{"formula": "Mg3IrZn8", "sg": "P3m1, No. 156", "case": "neutral Zn antisite on the Mg site (next to 3 Ir, 1 Mg and 12 Zn), 36-atom cell, from the pure elements", "xc": "PET-OMat-S (machine-learned potential)", "formation energy [eV]": 0.9}
{"formula": "CsSc3Cu2Te6", "sg": "C2/m", "case": "neutral Te vacancy (next to 4 Sc), 36-atom cell, from the pure elements", "xc": "HSE", "remark": "doubtful: it includes the strain energy of another functional's geometry", "formation energy [eV]": 3.9}
{"formula": "AgAuS", "sg": "P21/m, No. 11", "case": "neutral missing Au atom, 36-atom cell, from the pure elements", "xc": "DFT-LDA", "remark": "doubtful: it includes the strain energy of another functional's geometry", "formation energy [eV]": 1.0}
{"formula": "Cd2Zn2SeTe3", "sg": "Pm", "case": "neutral O interstitial, 32-atom cell, from the pure elements", "xc": "SevenNet-0 (machine-learned potential)", "formation energy [eV]": -0.3}
{"formula": "Ca3Sn", "sg": "P63/m, No. 176", "case": "neutral missing Sn atom, 24-atom cell, Ca-rich", "xc": "GGA-PBEsol", "formation energy [eV]": 1.4}
{"formula": "Sr2Ir4InGe3", "sg": "P-4m2", "case": "neutral Ge-on-Ir antisite (site 1 of 3), 30-atom cell, from the pure elements", "xc": "HSE", "remark": "doubtful: it includes the strain energy of another functional's geometry", "formation energy [eV]": 2.1}
{"formula": "Sr2Zn7In", "sg": "P-4m2, No. 115", "case": "neutral missing Sr atom, 30-atom cell, from the pure elements", "xc": "r²SCAN", "formation energy [eV]": 3.3}
{"formula": "HfSn2GeO8", "sg": "Cm", "case": "neutral O vacancy (site 1 of 8), 36-atom cell, from the pure elements", "xc": "HSE", "formation energy [eV]": 4.3}
{"formula": "Nb2VCN2", "sg": "P3m1, No. 156", "case": "neutral N self-interstitial, 48-atom cell, from the pure elements", "xc": "GGA-PBEsol", "formation energy [eV]": 3.1}
{"formula": "BaZnIn6", "sg": "P4/mmm", "case": "neutral Ba vacancy, 32-atom cell, from the pure elements", "xc": "r2SCAN+rVV10", "formation energy [eV]": 3.2}
{"formula": "Zn6S3Se2Te", "sg": "P3m1, No. 156", "case": "neutral O at an interstitial site, 36-atom cell, from the pure elements", "xc": "HSE", "formation energy [eV]": 0.2}
{"formula": "PtAu", "sg": "P4/nmm", "case": "neutral Au vacancy, 36-atom cell, Au-rich", "xc": "DFT-LDA", "remark": "doubtful: it includes the strain energy of another functional's geometry", "formation energy [eV]": 1.9}
{"formula": "NbSnPt2S8", "sg": "C2/m, No. 12", "case": "neutral Sn antisite on the Pt site, 24-atom cell, from the pure elements", "xc": "DFT-LDA", "remark": "doubtful: it includes the strain energy of another functional's geometry", "formation energy [eV]": -0.3}
{"formula": "Sr2AuSb", "sg": "P4/mmm, No. 123", "case": "neutral Au self-interstitial, 32-atom cell, from the pure elements", "xc": "HSE", "remark": "doubtful: it includes the strain energy of another functional's geometry", "formation energy [eV]": 0.2}
{"formula": "TiMo2Al2", "sg": "P4/mbm", "case": "neutral Ti vacancy, 30-atom cell, from the pure elements", "xc": "PET-OMat-S (machine-learned potential)", "formation energy [eV]": 3.0}
{"formula": "SnMoSe4", "sg": "Cm, No. 8", "case": "neutral missing Sn atom, 36-atom cell, from the pure elements", "xc": "HSE", "remark": "doubtful: it includes the strain energy of another functional's geometry", "formation energy [eV]": 1.3}